First-principles data

optB86b-vdW gives triiodoborane (BI₃) (space group P6₃/m) (at 4 GPa) (remark: doubtful) a hole eff. mass (directional harmonic avg.) of 0.634 m_e.
SCAN gives rhombohedral LaAlO3 (space group R-3c) a hole eff. mass (directional harmonic avg.) of 1.630 m_e and a median photon energy of the optical transitions of 9.725 eV.
r²SCAN+D3(BJ) gives SbAlI₆ (space group C2/m) (remark: doubtful) a hole eff. mass (directional harmonic avg.) of 1.545 m_e.
DFT-PBEsol gives Hf₂ZrTiO₈ (space group Pmm2) a hole eff. mass (directional harmonic avg.) of 2.659 m_e.
DFT-PBEsol predicts that Rh₄P₄Se₃S (space group R3) has a hole eff. mass (directional harmonic avg.) of 0.372 m_e.
DFT-r2SCAN predicts that In₂Al₅P₆As (space group R3m) ((11-20) in-plane biaxial strain of -0.75%) has a hole eff. mass (directional harmonic avg.) of 0.367 m_e, a strain energy per atom of 1.329 meV atom⁻¹ and a ⟨σ∥⟩ (tension positive) of -1.279 GPa.
DFT (LDA) predicts that GeH₃BCl₅AsSi (space group P2₁/m) (at 1 GPa) has a hole eff. mass (directional harmonic avg.) of 1.215 m_e.
BLYP+D3(BJ) predicts that Ba4Zn2PNAs2 (space group Pm) (-1% biaxial strain in the (001) plane) has a hole eff. mass (directional harmonic avg.) of 0.270 m_e.
DFT-r2SCAN gives Ge₂SnSiO₈ (space group Pmmm) (uniaxial strain ε = +2% along [001]) a hole eff. mass (directional harmonic avg.) of 1.569 m_e, a strain energy per atom of 4.852 meV atom⁻¹ and a stress along the uniaxial loading direction (positive for tension) of 8.573 GPa.
HISS predicts that C₄H₄N₈ (space group P2₁/c) (remark: doubtful) has a hole eff. mass (directional harmonic avg.) of 3.014 m_e.
HSE06+D3(BJ) gives C₁₆H₂₄B₂P₂ (space group P-1) (remark: doubtful) a hole eff. mass (directional harmonic avg.) of 2.219 m_e.
DFT (LDA) gives C3H20N4Se10 (space group Fmm2) (remark: doubtful) a hole eff. mass (directional harmonic avg.) of 2.874 m_e.
r²SCAN+rVV10 gives CdGa2S2Se2 (space group P1) a hole eff. mass (directional harmonic avg.) of 0.476 m_e.
r²SCAN+rVV10 predicts that PbHg₂S₂Se (space group C2) (with the lattice vectors of CdHg₂S₂Se) has a hole eff. mass (directional harmonic avg.) of 0.447 m_e.
HSE06+D3 gives C₁₈H₁₂N₄ (space group P-1) ((001) in-plane biaxial strain of +3%) (remark: doubtful) a hole eff. mass (directional harmonic avg.) of 1.180 m_e.
TASK gives CdZnTe₂ (space group P-4m2) (uniaxial strain ε = +3% along [110]) a hole eff. mass (directional harmonic avg.) of 0.289 m_e and a median photon energy of the optical transitions of 5.520 eV.
LDA (VWN) gives gallium orthoniobate (GaNbO₄) (space group Cmmm) a hole eff. mass (directional harmonic avg.) of 1.769 m_e.
rVV10 predicts that hcp argon (space group P6₃/mmc) (remark: doubtful) has a hole eff. mass (directional harmonic avg.) of 2.534 m_e.
rSCAN predicts that Ga5P3As2 (space group C2) has a hole eff. mass (directional harmonic avg.) of 0.191 m_e.
rSCAN predicts that CoRh3Bi4S4 (space group R3) has a hole eff. mass (directional harmonic avg.) of 0.392 m_e.
PBEsol+D3 predicts that silicon(IV) bromide (SiBr₄) (space group C2/c) (at 8 GPa) (remark: doubtful) has a hole eff. mass (directional harmonic avg.) of 0.959 m_e.
MGGAC gives Cs₂TlPO₄ (space group Imm2) (remark: doubtful) a hole eff. mass (directional harmonic avg.) of 3.078 m_e.
TASK predicts that Zn2MoO4 (space group C2/c) (remark: doubtful: the cell may not be fully relaxed) has a hole eff. mass (directional harmonic avg.) of 0.423 m_e.
DFT-PBEsol gives common salt (NaCl) (space group R3m) ((11-20) in-plane biaxial strain of -1.5%) a hole eff. mass (directional harmonic avg.) of 2.062 m_e, a strain energy per atom of 0.586 meV atom⁻¹ and a ⟨σ∥⟩ (tension positive) of -0.129 GPa.